DFT results

formula  symmetry  case  method  computed energy gap [eV]
YSc4  I4/mmm  (110) surface, 9.3 Å film  HSE06  0.00
TiAuAl(110) slab  F-43m  12.8 Å thick layer  HSE06  0.19
WRhPt  I4mm  (110) surface, 11.7 Å film  PBEsol  0.00
KReCl6  Fm-3m  -  PBEsol  0.00